DFT results

Q: What does collision-limit rate theory on ωB97M-V//ωB97X-D3(BJ) give for the homogeneous gas reaction in which ZrHCl3 and AlH3 swap ligands to yield ZrH2Cl2 and AlH2Cl (remark: not checked against measurements; no saddle was found, and the real rate may be far lower; the pair may be trapped as a complex)?
A: The log10 of an upper bound on the high-pressure-limit rate coefficient in cm³ molecule⁻¹ s⁻¹ at 100 °C is -14.8, the log10 of an upper bound on the high-pressure-limit rate coefficient in cm³ molecule⁻¹ s⁻¹ at 200 °C is -13.4, the log10 of an upper bound on the high-pressure-limit rate coefficient in cm³ molecule⁻¹ s⁻¹ at 300 °C is -12.4 and the log10 of an upper bound on the high-pressure-limit rate coefficient in cm³ molecule⁻¹ s⁻¹ at 400 °C is -11.8.

Task: estimate the r2SCAN on HSE06 geometries result for a nearest-neighbor B_C–B_C pair in zinc blende SiC (3C polytype, charge +1, spin 1/2, about Cs symmetry, nucleus: Si with 3 C at 1.86 to 1.90 Å and 1 B at 2.14 Å, 2.14 Å from the atom with the most spin, mean of 2 alike) (remark: probably depends on the cell's size).
Answer: Voronoi spin population of the atom 0.021 electrons

Q: What does DFT (LDA) give for lanthanum and tantalum co-doped tetragonal-phase Hf0.5Zr0.5O2 (P42/nmc), at 6.25% and 6.25% of cation sites, respectively (clamped to the polar phase's (001) plane at +2% biaxial strain, in its own lowest orientation, one quasi-random Hf14Zr14La2Ta2O64 cell) (remark: the same calculation in r2SCAN+rVV10 missed its lab check; the tetragonal cell is distorted, and is tetragonal only on average)?
A: The total energy difference with respect to the Pca2_1 ferroelectric film is -17.1 meV per formula unit.

Task: estimate the PBEsol on HSE06 geometries result for N on O's site next to Ta on Hf's site in monoclinic HfO2 (P21/c) (charge +1, spin 1/2, on the O site with 3 Hf at a mean 2.08 Å, about C1 symmetry, nucleus: Hf with 6 O at 2.03 to 2.24 Å and 1 N at 2.22 Å, 2.22 Å from the atom with the most spin) (remark: this charge is never the stable one).
Answer: Voronoi spin population of the atom -0.005 electrons

Q: What does rev-vdW-DF2 give for the formation of SiHI2* and I* from adsorbed SiHI3 on (010)-oriented ScSi with Sc/Si surface termination (Miller indices for c < a < b) (remark: this method missed its lab check; it probably has a faster way to split; no saddle, as the path falls straight to the products; a reactant or product has no intact minimum)?
A: The maximum energy along the proposed reaction path, relative to the gas-phase reactant is -4.20 eV.

Q: What does rev-vdW-DF2 give for SiH3SiH2 adsorbed on the Si-terminated Mo3Si(110) surface pre-covered by 7.4 Br nm⁻² (1.35 nm² cell) (remark: the layer rearranges into a higher form than its reference, and a lower one may exist; an adsorbed state may be short-lived)?
A: The net Bader charge of the adsorbate is 0.11 e, the adsorption-induced work function change is -0.11 eV and the highest harmonic wavenumber of the adsorbate is 2183 cm⁻¹.

Task: estimate the DFT (r2SCAN) result for an O atom (neighbours Zn at 1.96 Å (which has 4 O), Zn at 1.97 Å (4 O), Zn at 2.02 Å (4 O), In at 2.15 Å (3 O); 3.09 Å from the defect) at an O vacancy holding one H (charge -1; as H on metal; the missing O was bonded to 2 In and 2 Zn; nearest metals Zn at 1.8 Å, Zn at 2.0 Å, In at 2.3 Å, In at 2.7 Å and Zn at 3.4 Å) in amorphous In-Zn-O with In:Zn = 1:5 (remark: such values missed their lab check; a learned potential made the glass; it may ionize in a larger cell; metals trap two of the electrons, and in HSE06 such forms are almost never as stable as charge +1).
Answer: ¹⁷O quadrupolar coupling constant C_Q 0.78 MHz and asymmetry parameter η of the electric field gradient tensor 0.85

Task: estimate the HSE06-D3(BJ)//r2SCAN+rVV10 result for the etch step (*O)2Si(OH)2 + H2O(g) → (*O)Si(OH)3 + *OH (H2O breaking the Si-O back bond; once the site has reacted with 1 H2O) on amorphous SiO2 with 1.4 free OH per nm² (at the Si that starts bonded to O at 1.61, O at 1.63, O at 1.63 and O at 1.64 Å, whose 1.61 Å bond breaks, 1.45 nm² cell) (remark: one patch of a glass that a learned potential made; one site of one small amorphous model; the surface is metastable, as it has a lower form).
Answer: calculated electronic gap of the starting thin slab model, counting surface states 7.10 eV, vacuum-aligned HOMO level of the starting slab -8.76 eV, slab LUMO energy vs. vacuum before the reaction step -1.66 eV and calculated electronic gap of the thin slab model with surface-bound products, counting surface states 6.89 eV